Computed values

amorphous InGaZnO4 (a-InGaZnO4), O atom (bonded to 2 In and 1 Ga; 3.70 Å from the defect) at interstitial H (charge -1; as H on metal; nearest metals Ga at 1.8 Å, In at 2.0 Å, Ga at 2.9 Å, In at 2.9 Å and In at 3.0 Å) / r2SCAN (remark: such values missed their lab check; a learned potential made the glass; usually not the lowest form at this charge) / ¹⁷O QCC (C_Q): 3.35 MHz / ηQ: 0.33